Simulation summary

formula	symmetry	system	method	remark	result
CeZrPd2Sb2	C2/m	+1.5% uniaxial strain along [11-20]	DFT (PBEsol)	-	lattice constant a 7.845 Å; lattice constant b 4.624 Å; lattice constant c 7.011 Å; density 8.981 g/cm³; mean distance to the nearest neighbour 2.796 Å; shortest distance from Pd to its first shell of neighbours 2.677 Å
Hg2Mg2Se3Te	P-4m2	-0.8% biaxial strain in the (100) plane	HSE06 hybrid DFT	without LO-TO splitting	top optical phonon 294 cm-1
SrBe₂N₂	I4/mcm	-	DFT (PBEsol)	-	elastic constant C33 126.8 GPa; elastic constant C44 46.53 GPa; Poisson's ratio (Hill average) 0.230; longitudinal speed of sound in a polycrystal 7.393 km/s; transverse speed of sound in a polycrystal 4.379 km/s; elastic Debye temperature 636.2 K
Mn5SSe3Te	R3m	-	DFT (PBEsol)	not the ground state; without LO-TO splitting	top optical phonon 306 cm-1
MgAg₂SnS₄	I-4	-	r²SCAN+D3(BJ)	-	hole mass (harmonic mean over directions) 0.574 m_e
ZnSi	R-3m	on the lattice of ZnAl	HSE06 hybrid DFT	doubtful	mean Fermi velocity 12.74 10⁵ m/s
CsNaGe2H6	Pm	-	DFT (PBEsol)	doubtful	hole mass (harmonic mean over directions) 1.576 m_e
Cu₂Ag	Fd-3m	-	rMS-RPBEl	-	volume 13.6 Å³/atom
SrCa2Cd	P4mm	-	PET-OMat-S (machine-learned potential)	-	energy of formation -0.17 eV/atom
Al5B2P2As5	R3m	-	r2SCAN meta-GGA	-	hole mass (harmonic mean over directions) 0.318 m_e
Y₂Hf₂GeSi	P4mm	on the lattice of Y2Ti2GeSi	r2SCAN meta-GGA	doubtful	Drude plasma energy (in the basal plane) 3.515 eV
ScInN₂	Pmmn	-2% uniaxial strain along [001]	OFR2	-	volume 11.8 Å³/atom
CaZnAgIn	F-43m	-	LDA (VWN)	-	density of states within about 0.2 eV of the Fermi level 0.345 states/eV per atom; mean Fermi velocity 8.759 10⁵ m/s
Y₂GaGe	Amm2	-	SCAN	-	density of states within about 0.2 eV of the Fermi level 0.611 states/eV per atom; mean Fermi velocity 3.699 10⁵ m/s
MgTi2Rh3	P4/mmm	-	PET-OMat-S (machine-learned potential)	without LO-TO splitting	top optical phonon 314 cm-1
Pt4Pd3Au5	Cm	-	r2SCAN meta-GGA	-	energy of formation -0.04 eV/atom
Pt3Cd	Pm-3m	on the lattice of Pt3Ag	r²SCAN+SOC	-	density of states within about 0.2 eV of the Fermi level 0.852 states/eV per atom
Li3ClI2	Imm2	-	r2SCAN meta-GGA	-	longest distance from Li to its first shell of neighbours 2.464 Å
Ta₂Ir	I4/mcm	-	DFT (PBEsol)	-	phonon-limited resistivity at 300 K 69.6 μΩ cm
CdIn₂HfO₆	R3	-	MACE-MPA-0 (machine-learned potential)	-	elastic constant C44 44.63 GPa; Poisson's ratio (Hill average) 0.343; longitudinal speed of sound in a polycrystal 5.287 km/s; transverse speed of sound in a polycrystal 2.588 km/s; elastic Debye temperature 364.5 K
Ti₂Rh₂BiAs	P-4m2	-	r²SCAN+D3(BJ)	without LO-TO splitting	top optical phonon 292 cm-1
K₂LaYO₄	P2/m	+2.25% shear strain between [010] and [001]	BLYP	-	calculated band gap 3.71 eV
SiHF3	Cmc21	at 6 GPa	SevenNet-0+D3(BJ) (machine-learned potential)	-	lowest optical phonon at the zone centre (negative if imaginary) 45.50 cm⁻¹
Rh₃Ag₂Sb	P-3m1	-2.4% biaxial strain in the (0001) plane	r2SCAN meta-GGA	-	lowest optical phonon at the zone centre (negative if imaginary) 85.38 cm⁻¹